We ran transition-state theory on r²SCAN+rVV10 on the reaction [C6H6N]* + Al(iBu)3 → iBu* + [C6H6N]Al(iBu)2* (Al(iBu)3 = triisobutylaluminium) at a full inhibitor layer of aniline (bound by aniline → C6H6N* + ½ H2; 1.9 per nm²) on clean Ru(0001) (1.57 nm² slab cell, gas phase at 10 Pa) (remark: not checked against measurements; a higher saddle may lie on the way; an unconfirmed saddle; with estimated vibrations) and found that its log10 of the frequency factor for reaction of the adsorbed molecule in s⁻¹ at 250 °C is 13.1 and its log10(k/s⁻¹) from the adsorbed state at 250 °C is 7.0.
We ran transition-state theory on r²SCAN+rVV10 on the reaction CCTBA → Co2(CO)5(C6H10)* + CO* (CCTBA = dicobalt hexacarbonyl tert-butylacetylene) at a full inhibitor layer of butanethiol (bound by BuSH → C4H9S* + ½ H2; 5.6 per nm²) on bare TiN(100) surface (1.78 nm² slab cell, gas phase at 10 Pa) (remark: not checked against measurements; from a constrained structure, not a true saddle; its electronic state is in doubt; the reference layer relaxed to a lower form; with estimated vibrations) and found that its log10 of the frequency factor for reaction of the adsorbed molecule in s⁻¹ at 250 °C is 12.9 and its log10(k/s⁻¹) from the adsorbed state at 250 °C is -50.4.
When the reaction Mo(CO)6 → Mo(CO)5* + CO* at a full inhibitor layer of hexafluoroacetylacetone (enol) (bound by Hhfac → C5HO2F6* + ½ H2; 2.6 per nm²) on clean Mo(110) (1.54 nm² slab cell, gas phase at 10 Pa) is calculated with transition-state theory on r²SCAN+rVV10 (remark: not checked against measurements; from a constrained structure, not a true saddle; the inhibitors move aside, over an unknown barrier; the top may be a constrained point on the way into the layer; the top may be too high; with estimated vibrations), the log10 of the frequency factor for reaction of the adsorbed molecule in s⁻¹ at 250 °C is 9.4.
We ran transition-state theory on r²SCAN+rVV10 on the reaction O-H* + MoCp2H2 → O-MoH2(C5H5)* + CpH (MoCp2H2 = bis(cyclopentadienyl)dihydridomolybdenum) on a-Ta2O5 with an OH site density of 4.7 sites/nm² (1.27 nm² slab cell, gas phase at 10 Pa) (remark: this method missed its lab check on sticking probabilities; one patch of a glass that a learned potential made; the slab has a lower form; with estimated vibrations) and found that its log10 of the frequency factor for reaction of the adsorbed molecule in s⁻¹ at 250 °C is 12.9 and its log10(k/s⁻¹) from the adsorbed state at 250 °C is -6.2.
When the reaction O-H* + HfCl4 → O-HfCl3* + HCl at a full inhibitor layer of pinacolborane (bound by HBpin + H* → BC6H12O2* + H2; 3.3 per nm²), less one molecule per cell, on a-HfO2 with an OH site density of 6.7 sites/nm² (1.19 nm² slab cell, gas phase at 10 Pa) is calculated with transition-state theory on r²SCAN+rVV10 (remark: not checked against measurements; from a constrained structure, not a true saddle; one patch of a glass that a learned potential made; the rate leaves out the wait in a deeper state, so may be far too fast; the top may be a constrained point on the way into the layer; with estimated vibrations), the log10 of the frequency factor for reaction of the adsorbed molecule in s⁻¹ at 250 °C is 12.5, the log10(k/s⁻¹) from the adsorbed state at 250 °C is 12.7, the log10(k_−1/s⁻¹) for the reverse step at 250 °C is 7.8 and the base-10 logarithm of the reactive sticking coefficient, 250 °C is -0.1.
We ran transition-state theory on r²SCAN+rVV10 on the reaction [CH3O3S]* + Hf(NMe2)4 → NMe2* + [CH3O3S]Hf(NMe2)3* (Hf(NMe2)4 = tetrakis(dimethylamido)hafnium) at a full inhibitor layer of methanesulfonic acid (bound by MeSO3H → CH3SO3* + ½ H2; 5.4 per nm²) on clean Cu(111) (1.48 nm² slab cell, gas phase at 10 Pa) (remark: not checked against measurements; a lower path may exist; an inhibitor lifts off the surface, over an unknown barrier; from a constrained structure, not a true saddle; includes a rearrangement of the surface; other bonds change too; the reference layer relaxed to a lower form; the top may be a constrained point on the way into the layer; with estimated vibrations) and found that its log10 of the frequency factor for reaction of the adsorbed molecule in s⁻¹ at 250 °C is 9.9 and its log10(k/s⁻¹) from the adsorbed state at 250 °C is 1.3.
When the reaction OH* + Si(nBu)(OH)3 → C4H11O3Si* + H2O (Si(nBu)(OH)3 = butyltrihydroxysilane) on a-SiO2 with an OH site density of 4.1 sites/nm² (1.45 nm² slab cell, gas phase at 10 Pa) is calculated with transition-state theory on r²SCAN+rVV10 (remark: this method missed its lab check on sticking probabilities; a higher saddle may lie on the way; one patch of a glass that a learned potential made; the adsorbed and transition states count from slightly different forms of the surface; the reference surface relaxed to a lower form; the slab has a lower form), the log10 of the frequency factor for reaction of the adsorbed molecule in s⁻¹ at 250 °C is 11.8 and the log10(k/s⁻¹) from the adsorbed state at 250 °C is 0.3.
We ran transition-state theory on r²SCAN+rVV10 on the reaction Hf(MeCp)2Me2 → Hf(MeCp)Me2* + MeCp* (Hf(MeCp)2Me2 = dimethylbis(methylcyclopentadienyl)hafnium) at a full inhibitor layer of butanethiol (bound by BuSH → C4H9S* + ½ H2; 6.1 per nm²) on clean W(110) (1.48 nm² slab cell, gas phase at 10 Pa) (remark: not checked against measurements; a structure isn't fully relaxed; a surface atom is drawn up, over an unknown barrier; from a constrained structure, not a true saddle; its electronic state is in doubt; the inhibitors move aside, over an unknown barrier; the top may be a constrained point on the way into the layer; with estimated vibrations) and found that its log10 of the frequency factor for reaction of the adsorbed molecule in s⁻¹ at 250 °C is 11.3 and its log10(k/s⁻¹) from the adsorbed state at 250 °C is -82.8.
We ran transition-state theory on r²SCAN+rVV10 on the reaction MoCl5 → MoCl5* (between the inhibitors) at a full inhibitor layer of aniline (bound by aniline + OH* → C6H6N* + H2O; 3.6 per nm²) on wurtzite CoO(0001) with 5.7 bridging OH per nm² (a model of cobalt's native oxide) (1.40 nm² cell, gas at 10 Pa) (remark: not checked against measurements; from a constrained structure, not a true saddle; its electronic state is in doubt; the adsorbed precursor is ionized, so this holds only at about one per cell; the top may be a constrained point on the way into the layer; with estimated vibrations) and found that its log10 of the frequency factor for reaction of the adsorbed molecule in s⁻¹ at 400 °C is 12.1.
We ran transition-state theory on r²SCAN+rVV10 on the reaction [C5H5N]* + Ru(tmm)(CO)3 → [C5H5N]Ru(tmm)(CO)2* + CO (Ru(tmm)(CO)3 = tricarbonyl(trimethylenemethane)ruthenium) at a full inhibitor layer of pyridine (bound by pyridine → C5H4N* + H*; 2.0 per nm²), less one molecule per cell, on amorphous MoO3 with an OH density of 4.1 nm⁻², as a model of native Mo oxide (1.46 nm² slab cell, gas phase at 10 Pa) (remark: not checked against measurements; a structure isn't fully relaxed; from a constrained structure, not a true saddle; one patch of a glass that a learned potential made; with estimated vibrations) and found that its log10 of the frequency factor for reaction of the adsorbed molecule in s⁻¹ at 250 °C is 13.2 and its log10(k/s⁻¹) from the adsorbed state at 250 °C is -10.9.
When the reaction Hf(NMe2)4 → Hf(NMe2)3* + NMe2* (Hf(NMe2)4 = tetrakis(dimethylamido)hafnium) at a full inhibitor layer of (dimethylamino)trimethylsilane (bound by SiMe3(NMe2) → SiC5H14N* + ½ H2; 2.0 per nm²) on clean Rh(111) (0.99 nm² slab cell, gas phase at 10 Pa) is calculated with transition-state theory on r²SCAN+rVV10 (remark: not checked against measurements; a surface atom is drawn up, over an unknown barrier; from a constrained structure, not a true saddle; r2SCAN+rVV10's magnetism here may be an artefact; with estimated vibrations), the log10 of the frequency factor for reaction of the adsorbed molecule in s⁻¹ at 250 °C is 8.5 and the log10(k/s⁻¹) from the adsorbed state at 250 °C is -27.8.
We ran transition-state theory on r²SCAN+rVV10 on the reaction O-H* + MoO2Cl2 → O-MoO2Cl* + HCl at a full inhibitor layer of octylphosphonic acid (bound by OctPO3H2 → OctPO3H2*; 4.5 per nm²) on a-Al2O3 with an OH site density of 7.2 sites/nm² (1.11 nm² slab cell, gas phase at 10 Pa) (remark: not checked against measurements; an unconfirmed saddle; one patch of a glass that a learned potential made; the reference layer relaxed to a lower form; the slab has a lower form; with estimated vibrations) and found that its log10 of the frequency factor for reaction of the adsorbed molecule in s⁻¹ at 400 °C is 12.4 and its log10(k/s⁻¹) from the adsorbed state at 400 °C is -4.3.
We ran transition-state theory on r²SCAN+rVV10 on the reaction [C6H5N]H* + HfCl4 → [C6H5N]HfCl3* + HCl at a full inhibitor layer of aniline (bound by aniline → C6H6N* + ½ H2; 3.4 per nm²) on bare W-terminated WC(0001) (0.88 nm² slab cell, gas phase at 10 Pa) (remark: not checked against measurements; from a constrained structure, not a true saddle; the layer has a lower form; the products lie above the transition state; with estimated vibrations) and found that its log10 of the frequency factor for reaction of the adsorbed molecule in s⁻¹ at 250 °C is 13.1 and its log10(k/s⁻¹) from the adsorbed state at 250 °C is 0.9.
When the reaction RuO4 → RuO3(H)* + O(H)* (in which its Ru-O bond parts, with what it took from the surface in brackets) on H-passivated 4H-SiC(0001) with one H atom per top-layer Si (0.98 nm² slab cell, gas phase at 10 Pa) is calculated with transition-state theory on r²SCAN+rVV10 (remark: this method missed its lab check on sticking probabilities; on the hexagonally stacked one of this polytype's two terraces), the log10 of the frequency factor for reaction of the adsorbed molecule in s⁻¹ at 250 °C is 12.0 and the log10(k/s⁻¹) from the adsorbed state at 250 °C is 7.8.
We ran transition-state theory on r²SCAN+rVV10 on the reaction Si-H* + MoCl5 → Si-Cl* + MoHCl4 on (2×1)-reconstructed Si(100) with each dimer capped by one NH2 and one H (NH2 groups all on the same side of the row) (1.18 nm² slab cell, gas phase at 10 Pa) (remark: this method missed its lab check on sticking probabilities; includes a rearrangement of the surface; the adsorbed molecule has a nearly broken bond; with estimated vibrations) and found that its log10 of the frequency factor for reaction of the adsorbed molecule in s⁻¹ at 250 °C is 11.6 and its log10(k/s⁻¹) from the adsorbed state at 250 °C is -3.0.
When the reaction [C6H5O]* + Hf(NMe2)4 → NMe2* + [C6H5O]Hf(NMe2)3 (Hf(NMe2)4 = tetrakis(dimethylamido)hafnium) at a full inhibitor layer of phenol (bound by phenol → C6H5O* + H*; 1.7 per nm²), less one molecule per cell, on amorphous Si3N4 with surface densities of 4.3 NH2 and 4.3 NH per nm² (1.16 nm² slab cell, gas phase at 10 Pa) is calculated with transition-state theory on r²SCAN+rVV10 (remark: not checked against measurements; from a constrained structure, not a true saddle; its edge-sharing tetrahedra may be unusually reactive; one patch of a glass that a learned potential made; the slab has a lower form; with estimated vibrations), the log10 of the frequency factor for reaction of the adsorbed molecule in s⁻¹ at 250 °C is 13.1 and the log10(k/s⁻¹) from the adsorbed state at 250 °C is 0.3.
When the reaction MoO2Cl2 → MoO2Cl* + Cl* at a full inhibitor layer of aniline (bound by aniline → C6H6N* + ½ H2; 4.3 per nm²) on bare NiAl(110) (0.92 nm² cell, gas at 10 Pa) is calculated with transition-state theory on r²SCAN+rVV10 (remark: not checked against measurements; from a constrained structure, not a true saddle; the inhibitors move aside, over an unknown barrier; the top may be a constrained point on the way into the layer; with estimated vibrations), the log10 of the frequency factor for reaction of the adsorbed molecule in s⁻¹ at 400 °C is 12.2 and the log10(k/s⁻¹) from the adsorbed state at 400 °C is 1.6.
We ran transition-state theory on r²SCAN+rVV10 on the reaction CoCp(CO)2 → Co(CO)2* + C5H5* (CoCp(CO)2 = dicarbonyl(cyclopentadienyl)cobalt) at a full inhibitor layer of acetylacetone (enol) (bound by Hacac → C5H7O2* + ½ H2; 2.7 per nm²), less one molecule per cell, on bare Co(0001) (1.47 nm² cell, gas at 10 Pa) (remark: not checked against measurements; from a constrained structure, not a true saddle; other bonds change too; with estimated vibrations) and found that its log10 of the frequency factor for reaction of the adsorbed molecule in s⁻¹ at 250 °C is 13.1 and its log10(k/s⁻¹) from the adsorbed state at 250 °C is 4.7.
We ran transition-state theory on r²SCAN+rVV10 on the reaction Ru(EtCp)(dmpd) → C14H19Ru* + H* (by C-H scission; Ru(EtCp)(dmpd) = (2,4-dimethylpentadienyl)(ethylcyclopentadienyl)ruthenium) on a-WO3 surface (4.1 OH nm⁻²) representing the native oxide of tungsten (1.46 nm² slab cell, gas phase at 10 Pa) (remark: this method missed its lab check on sticking probabilities; an upper limit; from a constrained structure, not a true saddle; one patch of a glass that a learned potential made; with estimated vibrations) and found that its log10 of the frequency factor for reaction of the adsorbed molecule in s⁻¹ at 250 °C is 12.9 and its log10(k/s⁻¹) from the adsorbed state at 250 °C is -9.5.